Computed values

According to PBEsol ΔSCF on r²SCAN geometries, S on O's site next to W on Hf's site in monoclinic HfO2 (space group P21/c) (charge +2, on the O site with 3 Hf at 2.04 to 2.14 Å, atom: W with 6 O at 1.87 to 2.17 Å and 1 S at 2.28 Å, part of the defect) (remark: such values missed their lab check, which had only other elements) has a W 4f binding energy minus that of tungsten substituting for hafnium in charge state +2 of -0.53 eV.

At the r²SCAN ΔSCF level, a defect pair of interstitial hydrogen and a substitutional tantalum impurity at the tungsten site in 2H-WSe2 (space group P63/mmc, no. 194) (2H polytype, at the measured lattice, charge 0, atom: W with 1 H at 1.89 Å and 6 Se at 2.52 to 2.56 Å, 1.9 Å from the defect) (remark: such values missed their lab check, which had only other elements) shows a change in tungsten 4f binding energy from its perfect-crystal value of 0.32 eV, an initial-state contribution to the W 4f core-level shift relative to the perfect crystal of 0.30 eV and a final-state contribution to the W 4f core-level shift relative to the perfect crystal of 0.02 eV.

At the r²SCAN ΔSCF on HSE06+D3(BJ) geometries level, a W atom (bonded to 1 H at 1.86 Å and 5 Se at 2.50 to 2.53 Å; bonded to the added H; 3.1 Å into the monolayer WSe2 from the other interface) at a Se vacancy with added 2 H (charge -1; spin moment 1 μB; 2.0 Å into the monolayer WSe2 from the interface) in a stack of amorphous HfO2 film on a monolayer of WSe2 (remark: atoms' shifts narrowly missed their lab check; one small model of the interface; the mean of any spin-split line) shows a W 4f core-level shift vs. the average line in pristine monolayer WSe2 of -0.50 eV.